DFT results

amorphous oxide of Ga and Zn in the atomic ratio 5:1, O atom (bonded to 2 Ga and 1 Zn; 1.88 Å from the defect) at interstitial H (charge +1; as a hydroxyl; nearest metals Ga at 2.3 Å, Ga at 2.4 Å, Ga at 2.6 Å, Zn at 2.6 Å and Ga at 3.1 Å) by LAK on r2SCAN geometries (remark: such values missed their lab check; a learned potential made the glass) => C_Q(¹⁷O) 4.64 MHz
InGaZnO4 quenched into the amorphous state at 270 K ps⁻¹, O atom (neighbours Zn at 1.91 Å (which has 4 O), In at 2.11 Å (5 O), In at 2.15 Å (3 O); 3.48 Å from the defect) at an O vacancy with one H 4.0 Å away (charge -1; as H on metal; the missing O was bonded to 2 In and 1 Ga; the metals nearest to the vacant site are Zn at 1.7 Å, In at 2.0 Å, In at 2.5 Å, Zn at 3.0 Å and Ga at 3.5 Å) by r2SCAN (remark: such values missed their lab check; a learned potential made the glass; it may ionize in a larger cell; metals trap two of the electrons, and in HSE06 such forms are almost never as stable as charge +1) => C_Q(¹⁷O) 5.11 MHz, electric-field-gradient (EFG) asymmetry η 0.44